Simulation summary

rubidium thallium uranium chloride RbTlUCl6 in #163 by r2SCAN+U -> spin splitting between the valence band edges 1.16 eV, spin splitting between the conduction band edges 0.89 eV
EuGa2(SeO3)4 in #10 by r2SCAN -> spin splitting between the valence band edges 4.28 eV, spin splitting between the conduction band edges 0.09 eV
cobalt chromium protactinium oxide CoCrPaO6 in #2 by r2SCAN+U -> spin splitting between the valence band edges 0.16 eV, spin splitting between the conduction band edges 0.82 eV
RbNaPuCl6 in P-31c by r2SCAN+U -> spin splitting between the valence band edges 0.44 eV, spin splitting between the conduction band edges 1.06 eV
lead plutonium chloride Pb2PuCl8 in #12 by r2SCAN+rVV10 -> spin splitting between the valence band edges 0.33 eV, spin splitting between the conduction band edges 1.04 eV
rubidium neptunium fluoride RbNpF6 in #148 by r2SCAN+U -> spin splitting between the valence band edges 2.04 eV, spin splitting between the conduction band edges 0.50 eV
Tl2PuO2F4 in #12 by r2SCAN+U -> spin splitting between the valence band edges 0.05 eV, spin splitting between the conduction band edges 0.36 eV
Li2Mn5(PO4)4 in #2 by r2SCAN+U -> spin splitting between the valence band edges 0.08 eV, spin splitting between the conduction band edges 0.12 eV
copper magnesium manganese oxide CuMgMn4O8 in #1 by r2SCAN+U -> spin splitting between the valence band edges 0.06 eV, spin splitting between the conduction band edges 0.78 eV
NpSe4Br6 in P-1 by r2SCAN+rVV10 -> spin splitting between the valence band edges 0.46 eV, spin splitting between the conduction band edges 0.02 eV
KNaNbF6 in C2/c by r2SCAN -> spin splitting between the valence band edges 5.52 eV, spin splitting between the conduction band edges 0.44 eV
cesium thallium chromium chloride CsTl2CrCl6 in #14 by r2SCAN+U+rVV10 -> spin splitting between the valence band edges 0.15 eV, spin splitting between the conduction band edges 1.15 eV
Mn3Fe2Sn(PO4)6 in #1 by r2SCAN+U -> spin splitting between the valence band edges 0.01 eV, spin splitting between the conduction band edges 0.56 eV
GdGeSbO6 in #149 by r2SCAN -> spin splitting between the valence band edges 0.02 eV, spin splitting between the conduction band edges 0.11 eV
lithium chromium fluoride LiCr2F6 in #7 by r2SCAN+U -> spin splitting between the valence band edges 4.74 eV, spin splitting between the conduction band edges 1.17 eV
niobium vanadium oxide Nb4VO12 in #1 by r2SCAN+U -> spin splitting between the valence band edges 1.10 eV, spin splitting between the conduction band edges 0.36 eV
cesium barium neptunium oxide CsBaNpO4 in #107 by r2SCAN+U -> spin splitting between the valence band edges 1.51 eV, spin splitting between the conduction band edges 0.46 eV
lithium rhodium oxide Li6Rh2O7 in #2 by r2SCAN -> spin splitting between the valence band edges 0.25 eV, spin splitting between the conduction band edges 1.44 eV
Cu2Fe3V(PO4)6 in #1 by r2SCAN+U -> spin splitting between the valence band edges 0.08 eV, spin splitting between the conduction band edges 0.08 eV
potassium neptunium plutonium selenide K2NpPuSe4 in #10 by r2SCAN+rVV10 -> spin splitting between the valence band edges 1.75 eV, spin splitting between the conduction band edges 1.02 eV
Fe2(PO4)Cl in #15 by r2SCAN+U -> spin splitting between the valence band edges 0.08 eV, spin splitting between the conduction band edges 0.08 eV
lithium uranium oxide LiU2O6 in #34 by r2SCAN+U -> spin splitting between the valence band edges 0.72 eV, spin splitting between the conduction band edges 0.02 eV
Na3LaMn3O3(AsO4)3 in #176 by r2SCAN+U -> spin splitting between the valence band edges 1.43 eV, spin splitting between the conduction band edges 1.41 eV
sodium chromium neptunium selenide Na3Cr2NpSe6 in #12 by r2SCAN -> spin splitting between the valence band edges 1.09 eV, spin splitting between the conduction band edges 0.83 eV